First-principles data

crystal; symmetry; theory; heat of formation [eV per atom]
Al1 Fe1 O5 Ti1; C2/m, #12; r2SCAN+U; -2.77
CaHoV2O6; Pc; HSE06; -3.10